{"compound": "clean Cu(111) surface", "system": "(cyclopentadienyl)tris(dimethylamido)hafnium adsorbed on a full inhibitor layer of 1-octanethiol (bound by OctSH → C8H17S* + ½ H2; 6.1 per nm²), 1.48 nm² cell, gas at 10 Pa", "method": "transition-state theory on r2SCAN+rVV10", "remark": "not checked against measurements; with estimated vibrations", "log10 of the equilibrium fractional coverage by the intact molecule, ignoring reactions (250 °C)": -11.5}
{"compound": "amorphous Al2O3 with 7.2 OH per nm²", "system": "Mo(C6H6)2 adsorbed, 1.11 nm² cell, gas at 10 Pa", "method": "transition-state theory on rev-vdW-DF2//r2SCAN+rVV10", "remark": "not checked against measurements; a structure isn't fully relaxed; one patch of a glass that a learned potential made; the slab has a lower form", "log10 of the equilibrium fractional coverage by the intact molecule, ignoring reactions (250 °C)": -5.8}
{"compound": "a-SiO2 (4.1 OH/nm²)", "system": "bis(ethylcyclopentadienyl)ruthenium adsorbed on a full inhibitor layer of trimethoxy(propyl)silane (bound by Si(nPr)(OMe)3 + H* → SiC5H13O2* + CH4O; 2.8 per nm²), less one molecule per cell,, 1.45 nm² cell, gas at 10 Pa", "method": "transition-state theory on HSE06-D3(BJ)//r2SCAN+rVV10", "remark": "not checked against measurements; one patch of a glass that a learned potential made; the slab has a lower form; with estimated vibrations", "log10 of the equilibrium fractional coverage by the intact molecule, ignoring reactions (250 °C)": -7.1}
{"compound": "wurtzite-structure (B4) CoO(0001) with 5.7 bridging OH per nm², standing in for the native oxide of cobalt", "system": "bis(ethylcyclopentadienyl)ruthenium adsorbed on a full inhibitor layer of acetylacetone (enol) (bound by Hacac + OH* → C5H7O2* + H2O; 2.8 per nm²), 1.40 nm² cell, gas at 10 Pa", "method": "transition-state theory on rev-vdW-DF2//r2SCAN+rVV10", "remark": "not checked against measurements; this method nearly closes the oxide's gap; with estimated vibrations", "log10 of the equilibrium fractional coverage by the intact molecule, ignoring reactions (250 °C)": -8.6}